Task: estimate the DFT-HSE06 result for tetragonal Cr2Zn (space group I4/mmm) (on the lattice of Cr2Al).
Answer: minimum optical phonon frequency ω_min at the Γ point (imaginary modes negative) -100.1 cm-1